Computed values

We ran PBEsol on ordered Ge0.8Si0.2(100) surface (No. 12) (film thickness: 17.2 Å, termination: H) and found that its CBM depth below vacuum is 3.77 eV.

We ran r²SCAN on PdTl2F6(110) surface (No. 225) (thickness t = 6.0 Å) and found that its CBM depth below vacuum is 5.41 eV.

When LaCO(010) surface (No. 12) (thickness t = 7.9 Å) is calculated with r²SCAN, the CBM depth below vacuum is 1.54 eV.

When WTiSi2C4(11-20) surface (No. 156) (thickness t = 6.3 Å) is calculated with HSE06, the CBM depth below vacuum is 3.97 eV.

When the (010) surface of In2S3 (Fddd) (10.7 Å film) is calculated with PBEsol, the CBM depth below vacuum is 5.03 eV.

When a nanosheet of UNI (No. 129) (1 ML) is calculated with HSE06+D3(BJ) (remark: doubtful), the CBM depth below vacuum is 3.79 eV.

When the neutral point defect V_Ti in a sheet of ZrTi2Se6 (supercell of 27 atoms) is calculated with HISS (remark: doubtful), the CBM depth below vacuum is 4.90 eV.

When YWN3(010) surface (No. 26) (thickness t = 17.7 Å) is calculated with HISS, the CBM depth below vacuum is 3.14 eV.

When ScAgTe2(001) surface (No. 113) (thickness t = 18.2 Å) is calculated with r2SCAN+D3(BJ), the CBM depth below vacuum is 4.25 eV.

When CdTe (zinc blende, F-43m) is measured, the electron affinity is 4.28 eV (300 K). When the (100) surface of CdTe (P42/mnm) (11.9 Å film) is calculated with r²SCAN, the CBM depth below vacuum is 3.89 eV.

When a nanosheet of Mg2Ga2S2Se3 is calculated with r²SCAN, the CBM depth below vacuum is 3.81 eV.

When a nanosheet of AuPS2 (No. 6) (1 ML) is calculated with rev-vdW-DF2 (remark: doubtful), the CBM depth below vacuum is 4.20 eV.